First-principles data

[r²SCAN+rVV10] Ga2CuLi4SbS8 in Pmn21, #31: net spin moment = 0.0 μB per atom
[r2SCAN] LiNa3O2 in P-1, #2: enthalpy of formation = -1.5 eV per atom
[r²SCAN+rVV10] Zn2Cd9Hg9Te4S16 in P2, #3: shear modulus G = 16 GPa, Young's modulus E = 43 GPa
[r2SCAN] Sc2GdRb3O6 in I-42d, #122 (remark: the magnetic order is undecided): maximum local magnetic moment = 6.80 μ_B, magnetization = 0.34 T, energy gain of the FM state over the most stable alternative spin configuration = 0.0 meV per magnetic atom
[r²SCAN+rVV10] Tl2Pb2S3 in R-3m: net spin moment = 0.0 μB per atom
[HSE06] K2Na6Mg7ZnH24 in R-3: calculated energy band gap = 3.4 eV
[G0W0 with spin-orbit coupling] Sr3Ga2Ge4O14 in P321: calculated energy band gap = 5.4 eV
[r2SCAN] NaCsGeSi5As6 in P21/m, #11: optical dielectric constant calculated with r2SCAN = 7.14
[a learned potential, on a structure that the potential relaxed and DFT didn't] ErZnGe in P63/mmc: MLIP-relaxed volume (no DFT relaxation) = 19.50 Å³/atom, energy of formation ΔEf from a machine-learned interatomic potential at the geometry optimized with that potential rather than DFT = -0.649 eV per atom, ΔE_MLIP vs. competing phases (MLIP-relaxed, not DFT-relaxed) = 44 meV per atom
[r2SCAN] Hf10Nb6C15 in Im-3m: net spin moment = 0.0 μB per atom
[r2SCAN] NaCa3Zr4N8 in R-3m: shear modulus G = 112 GPa, Young's modulus E = 273 GPa
[r2SCAN] alpha-magnesium: volumetric mass density = 1.79 g/cm^3, E_coh = 1.71 eV per atom, total DOS at the Fermi energy = 0.365 per eV per atom; vs experiment: density = 1.74 g/cm³ (hex), cohesive energy = 35.6 kcal/mol (298 K)